Calculated properties

1. interstitial Cl in a-InGaZnO$_{4}$ at a reduced density of 4.75 g/cm³, site-averaged, E$_{F}$ at the CBM, relative to ½Cl$_{2}$: DD-PBE0 (remark: a learned potential made the glass; not checked against measurements) charged-state formation energy (q = -1) -2.53 eV
2. SiH$_{2}$OCH$_{3}$ adsorbate on TaSi$_{2}$(10$\bar{1}$2), Si-terminated: optB88-vdW//rev-vdW-DF2 (remark: the same calculation in rev-vdW-DF2 missed its lab check; the surface itself rearranges) formation energy referenced to gas-phase CH$_{4}$, H$_{2}$O, SiH$_{4}$ and H$_{2}$ -0.87 eV
3. CCHCHCHC adsorbate on Mo$_{3}$Si(110), Si-terminated: r2SCAN+rVV10//rev-vdW-DF2 (remark: the same calculation in rev-vdW-DF2 missed its lab check) formation energy referenced to gas-phase CH$_{4}$ and H$_{2}$ 6.95 eV
4. CH$_{2}$OH/PtSi(011), Si-terminated, axes b < a < c: r2SCAN+rVV10//rev-vdW-DF2 (remark: the same calculation in rev-vdW-DF2 missed its lab check) ΔE$_{form}$ with CH$_{4}$, H$_{2}$O and H$_{2}$ gases as the energy reference 0.47 eV
5. Ru(tmm) adsorbed on Al-terminated RuAl(100), tmm: trimethylenemethane: rev-vdW-DF2 (remark: this method missed its lab check) energy of formation from Ru(s), CH$_{4}$(g) and H$_{2}$(g) 3.99 eV
6. Al(CH3)2Cp adsorbed on Al-terminated Al3Ta(110): RPBE//rev-vdW-DF2 (remark: the same calculation in rev-vdW-DF2 missed its lab check; some starts fell apart, so it may be short-lived) formation energy (against Al(CH3)2Cp(g)) -0.17 eV, energy of formation from Al(s), CH$_{4}$(g) and H$_{2}$(g) 7.64 eV
7. CHCCHC on O-precovered Ru(0001) (3.9 O/nm²), surface cell area 1.02 nm²: RPBE//rev-vdW-DF2 (remark: the same calculation in rev-vdW-DF2 missed its lab check on clean surfaces) formation energy referenced to gas-phase CH$_{4}$ and H$_{2}$ 5.97 eV, weakening of adsorption relative to the clean surface (positive if weaker) 0.84 eV
8. Ta(CH$_{3}$O)$_{3}$N* on the N-terminated ε-TaN(10$\bar{1}$1) surface: rev-vdW-DF2 (remark: this method missed its lab check) E$_{form}$ (ref. Ta(s), CH$_{4}$(g), H$_{2}$O(g), NH$_{3}$(g), H$_{2}$(g)) -3.38 eV
9. vacant O site near the boundary between non-crystalline HfO$_{2}$ and non-crystalline SiO$_{2}$, 2.7 Å into a-HfO$_{2}$ from interface 1, 3 Hf neighbors (E$_{F}$ = E$_{VBM}$ of a-HfO$_{2}$, μ set by O$_{2}$ molecules): r2SCAN meta-GGA (remark: one site in one model; not checked against measurements) ΔH$_{f}$ (q = 0) 6.79 eV
10. Si(CH3)2(N(C(CH3)(NCH(CH3)2))(CH(CH3)2)) adsorbed on Cu(111): RPBE//rev-vdW-DF2 (remark: the same calculation in rev-vdW-DF2 missed its lab check) formation energy referenced to gas-phase CH$_{4}$, NH$_{3}$, SiH$_{4}$ and H$_{2}$ 10.24 eV
11. Cl_i in a-Ga-Zn-O (Ga:Zn = 2:1), site where it relaxes to chloride at q = -1, with Cl–Zn bonds of 2.32 and 2.73 Å, Fermi level at the CBM, referenced to ½Cl$_{2}$: HSE06 (relaxed in HSE06) (remark: a learned potential made the glass; not checked against measurements; one site in one model) charged-state formation energy (q = -1) -1.51 eV
12. N_O in a-Ga$_{2}$O$_{3}$, relative to half a molecule each of N$_{2}$ and O$_{2}$, electron chemical potential at the CBM, O site originally bonded to Ga at 1.84, 1.84 and 1.91 Å: DD-PBE0 (remark: a learned potential made the glass; not checked against measurements, and a related check on crystals missed; a single hole may be bound too weakly; one site in one model; may include the glass's own relaxation) charged-state formation energy (q = 0) 4.26 eV
13. SiCH3/C49-TiSi2(021) (Si-terminated, a < c < b): rev-vdW-DF2 (remark: this method missed its lab check) ΔE$_{form}$ with CH$_{4}$, SiH$_{4}$ and H$_{2}$ gases as the energy reference -0.51 eV
14. Nb2N in P-31m, neutral Nb vacancy, rich limits set by the pure elements or spontaneous vacancies, ignoring other compounds: PBEsol on r2SCAN geometries (remark: not checked against measurements) energy of formation at Nb-rich chemical potentials 3.18 eV, energy of formation at N-rich chemical potentials 1.58 eV
15. Mo(cyclo[CCHCHCHCH])(CO)2(NO) adsorbed on Mo(111): optB88-vdW//rev-vdW-DF2 (remark: the same calculation in rev-vdW-DF2 missed its lab check) E$_{form}$ (ref. Mo(s), CH$_{4}$(g), H$_{2}$O(g), NH$_{3}$(g), H$_{2}$(g)) 7.00 eV
16. MoBr2 adsorbed on Mo/N-terminated β-Mo2N(001): RPBE//rev-vdW-DF2 (remark: the same calculation in rev-vdW-DF2 missed its lab check) energy of formation from Mo(s), HBr(g) and H$_{2}$(g) -1.90 eV
17. C2 adsorbed on Hf/N-terminated HfN(100): r2SCAN+rVV10//rev-vdW-DF2 (remark: the same calculation in rev-vdW-DF2 missed its lab check; the program warned about an electronic state) formation energy referenced to gas-phase CH$_{4}$ and H$_{2}$ 3.92 eV
18. CNC(CH2)NC adsorbed on Co(0001): RPBE//rev-vdW-DF2 (remark: the same calculation in rev-vdW-DF2 missed its lab check) ΔE$_{form}$ with CH$_{4}$, NH$_{3}$ and H$_{2}$ gases as the energy reference 8.05 eV
19. interstitial C near the interface of SiO$_{2}$ on the polar faces of 4H-SiC, 4.5 Å into the amorphous SiO2 from interface 2, the C face, (000-1), of 4H-SiC against SiO2, bonded to 1 O + 1 Si at charge +2, bonded to 1 O + 2 Si at charge -2, Fermi level at the VBM of 4H-SiC, against graphite: HSE06 hybrid DFT (remark: one site in one model; not converged with the cell's size; not checked against measurements) ΔH$_{f}$ (q = -1) 7.39 eV
20. interstitial H2O (molecular or as 2 OH) in a-In-Ga-Zn-O with In:Ga:Zn = 1:4:1, at a site beside a void where it rests at charge 0 as two hydroxyls, with O bonded to Ga at 2.01 Å, In at 2.11 Å, and O bonded to Ga at 1.93 Å, In at 2.33 Å, Fermi level at the conduction band minimum, against water vapour: HSE06 (relaxed in HSE06) (remark: a learned potential made the glass; not checked against measurements, and a related check on crystals missed; without dispersion; one site in one model) charged-state formation energy (q = 0) -0.51 eV
21. cyclo[C(CH$_{3}$)CH$_{2}$CH$_{2}$CHCH] in the adsorbed state on the (210) facet of HfSi terminated by silicon (Miller indices for b < c < a): RPBE//rev-vdW-DF2 (remark: the same calculation in rev-vdW-DF2 missed its lab check) formation energy referenced to gas-phase CH$_{4}$ and H$_{2}$ 6.88 eV
22. CH$_{3}$CHCH$_{2}$N(CH$_{3}$)CH$_{3}$(ads) on NiSi(111) with Ni/Si termination: r2SCAN+rVV10//rev-vdW-DF2 (remark: the same calculation in rev-vdW-DF2 missed its lab check) ΔE$_{form}$ with CH$_{4}$, NH$_{3}$ and H$_{2}$ gases as the energy reference 2.80 eV
23. interstitial O in amorphous In-Ga-Zn oxide (In:Ga:Zn = 1:1:2), at a site where it rests at charge 0 as a peroxide ion, with O bonded to Ga at 1.93 Å, In at 2.19 Å, and O bonded to In at 2.07 Å, Zn at 2.20 Å, Fermi level at the conduction band minimum, against ½O2: HISS (remark: a learned potential made the glass; not checked against measurements, and a related check on crystals missed; one site in one model) charged-state formation energy (q = 0) 1.13 eV, charged-state formation energy (q = -2) -1.60 eV
24. CF_ads on rhodium (111): RPBE//rev-vdW-DF2 (remark: the same calculation in rev-vdW-DF2 missed its lab check) ΔE$_{form}$ with CH$_{4}$, HF and H$_{2}$ gases as the energy reference 1.61 eV